crystal; symmetry; system; theory; remark; result
monoclinic Ga2O3; -; Li_{Ga}-Ti_{Ga} complex, charge 0, spin 1/2, on the Ga site with 4 O at a mean 1.84 Å and the Ga site with 6 O at a mean 2.00 Å, about C1 symmetry, nucleus: O with 2 Ga at 1.89 to 2.01 Å and 1 Li at 1.95 Å, with the most spin; DD-PBE0 on HSE06 geometries; -; "¹⁷O Fermi contact term -60.8 MHz; A_dip(¹⁷O) (A∥ = A_iso + 2A_dip) -128 MHz; oxygen-17 quadrupole coupling constant (QCC) -12.8 MHz; net unpaired spin inside the atomic Voronoi polyhedron 0.843 electrons"
zero-bias MIM junction of FE HfO2(001) (Pca2_1) with W(110) on both sides; -; 8 cation planes thick, bcc W strained to fit the film, abrupt single-domain model, polarization counted from cubic fluorite, with 1/2 O removed for each outermost cation at its top interface, at the bottom electrode; r2SCAN+rVV10; "this method missed its lab check; includes any change in the interface's bonding"; "change in the interfacial barrier E_C − E_F on ferroelectric switching (P away from minus toward the electrode) -0.66 eV; effective screening length of the metal–ferroelectric interface -0.053 Å"
CdTe (F-43m) with N replacing 3.12% of the Te atoms (4.5×10²⁰ cm⁻³); -; ordered neutral dopants, r2SCAN+rVV10 lattice parameters of the pristine host, spin-orbit coupling neglected; TASK on r2SCAN geometries; not checked against measurements; number of delocalised holes introduced per dopant 1
NiSi(010) (clean surface, Pnma indexing, b = shortest axis); -; "O atom (bonded to C; O-C 1.14 Å) of intact adsorbed Ni(CO)4, adsorbed at an areal density of 0.89/nm²"; PBEsol ΔSCF on r2SCAN+rVV10 geometries; "not checked against measurements; the thin slab distorts; the surface is metastable, as it has a lower form; partly dissociated, with a bond stretched by over 18%; at best metastable, as a reacted form is lower; a charge-transfer final state, so the main line may lie higher"; ΔBE(O 1s) vs. O bonded to C in Ni(CO)4(g) (adsorbate-free surface work function Φ added) -2.37 eV
SiH2I adsorbed on Si-terminated CoSi2(111) precovered with 0.7 iPr-dad per nm²; -; 1.49 nm² cell, iPr-dad: 1,4-diisopropyl-1,4-diazabutadiene; rev-vdW-DF2; -; "Bader charge on the adsorbate (net) -0.12 e; ΔΦ_ads 0.35 eV; upper end of the adsorbate's harmonic vibrational spectrum 2077 1/cm"
monoclinic HfO2(-111), initially bare, with O replaced by S at 3.1 per nm²; -; recoil ejection of S from the surface, outward normal impulse on an outermost sulfur atom bound to the surface via 2 hafnium neighbors, recoil energy 7.964 eV, one trajectory in a 1.31 nm² simulation cell at 0 K; r2SCAN molecular dynamics; -; outward normal displacement of S at t = 95.75 fs 3.52 Å
Si; Fd-3m; tellurium replacing silicon at the Shockley partial of 90° character, Burgers vector 1/6⟨112⟩, line along ⟨110⟩, glide plane (111), core structure: glide set, with the single-period reconstruction, one defect per 15.4 Å of line; HSE06 on r2SCAN geometries; "the same calculation in r2SCAN missed its lab check; the clean core has a lower form, which was corrected for"; "binding energy to the dislocation (positive = attractive) for a mid-gap Fermi level, charge state 0 at the core and +2 in the bulk 0.99 eV; defect–dislocation binding energy for q = +1, positive for attraction 1.08 eV; defect–dislocation binding energy for q = 0, positive for attraction 1.63 eV"
underdense amorphous InGaZnO4 of density 5.53 g/cm³; -; "O atom (neighbours Ga at 1.83 Å (which has 4 O), Zn at 1.91 Å (4 O), Zn at 1.97 Å (4 O); 2.53 Å from the defect) at an O vacancy (charge 0; the missing O was bonded to 2 In and 2 Zn; nearest metals In at 1.6 Å, In at 1.9 Å, Zn at 2.4 Å, Zn at 3.1 Å and Ga at 3.6 Å), broadened by 1 eV, energy scale aligned to the experimental peak of ZnO"; r2SCAN with a full core hole; "such values missed their lab check; a learned potential made the glass"; "leading-edge position of the O K-edge XAS at σ_abs = 0.25 Mb 531.75 eV; center of mass of the O K-edge XAS spectrum between 528 and 548 eV 538.30 eV; O K-edge XAS peak position (only peak) 534.6 eV"
dissociation of adsorbed CoCl2 into adsorbed CoCl and Cl on Al/Co-terminated CoAl(110) with 6.6 preadsorbed H atoms per nm²; -; simulation cell of 0.91 nm² in the surface plane; r2SCAN+rVV10//rev-vdW-DF2; "the same calculation in rev-vdW-DF2 missed its lab check on clean surfaces' barriers; the energy of spin polarization is rev-vdW-DF2's; the saddle is mainly another motion than the bond's breaking; the slab's lower magnetic state isn't used; may be off by tenths of an eV, from the treatment of spin; the top lies below the separated reactants or products"; "activation energy (E_a) relative to the adsorbed reactant state -0.05 eV; reverse activation barrier from the separately adsorbed products 0.57 eV"
OH-terminated α-cristobalite SiO2(101) with 4.9 single Si-OH groups per nm²; -; "band of the bend of OH bonded to Si (mixed with the Si-O stretch of OH bonded to Si; motion of the slab's own bonds; the higher in wavenumber of 2 such; one mode per cell) at the reacting site before the step O-SiMe3* + [AlMe2(OiPr)]2 → O-Al2Me3(OiPr)2* + SiMe4 (earlier: SiMe3(NMe2) binds at O-H and loses NMe2 as HNMe2), lateral cell size 1.6 nm²"; rev-vdW-DF2; not checked against measurements; infrared intensity I_⊥ (per cell, field perpendicular to the surface plane) 5.3 km/mol
a shorted capacitor of wurtzite Al0.67Sc0.33N (0001) between Ti-ended TiN(111) electrodes; -; 8 cation planes thick, ordered alloy with zigzag chains of the rarer cation, rock-salt TiN strained to fit the film, abrupt single-domain model, with Mo in place of the metal of the electrode's first plane at its top interface, at the bottom electrode; LDA on r2SCAN+rVV10 geometries; "the same calculation in r2SCAN+rVV10 missed its lab check; the electrode is strained by up to 5.6%; an electrode reconstructed; includes any change in the interface's bonding"; change in the interfacial barrier E_C − E_F on ferroelectric switching (P away from minus toward the electrode) -0.89 eV
Se-for-anion substituted Pca21 Hf0.5Zr0.5O2, 3.12% of the anion sites; -; fully relaxed, one Hf16Zr16O62Se2 SQS, lowest unconstrained polarization switching pathway found for 32 f.u.; r2SCAN+rVV10; -; "transition-state cell volume normalised by the number of cation sites 34.33 Å³; calculated energy band gap (at the transition state) 2.59 eV"
bare Mo(110); -; "N atom (bonded to 2 C and Hf, and to Mo of the surface; one of 3 alike) of intact adsorbed Hf(NEtMe)4, coverage 0.65 per nm²"; RPBE ΔSCF on r2SCAN+rVV10 geometries; its lab check passed, but had no case like this; N 1s binding energy (referenced to the Fermi level, calibrated to one measured line) 398.67 eV
OH adsorbed on Rh(111) precovered with 1.3 (Cp) per nm²; -; 1.57 nm² cell; rev-vdW-DF2; this method missed its lab check on clean surfaces; formation energy relative to H2O(g) and H2(g) -0.03 eV
baddeleyite (ZrO2); -; Ti_{Zr} defect, N↑ − N↓ equivalent to 2 μB at q = +2 and 1 μB at q = +1; HISS; "the same atoms are lower as another defect; the host also self-traps holes; from an extrapolated curve; such barriers missed their lab check, and real ones can be far lower"; "height of the crossing point above the initial-state minimum in the configuration coordinate diagram, hole capture at q = +1 0.07 eV; ΔE_b for h⁺ capture (Marcus), initial charge state +1 0.07 eV"
bare (110) face of InP; -; "reaction Ga(CH3)3(g) → Ga(CH3)2* + CH3* (dissociative adsorption; Ga(CH3)2 goes to the P atom and CH3 to the In atom) at two top atoms that face each other across a trough (bare In and bare P), periodic cell with a 1.47 nm² cross section"; HSE06-D3(BJ)//r2SCAN+rVV10; its k-points omit Γ, so the gap may be too wide; "calculated thin-slab E_g including surface states prior to reaction 2.37 eV; highest occupied level of the slab relative to the vacuum level before the reaction -5.83 eV; vacuum-aligned lowest empty level of the slab before the surface reaction -3.46 eV; calculated thin-slab E_g at the TS including surface states 2.39 eV; calculated thin-slab band gap including surface states with the products adsorbed 2.36 eV"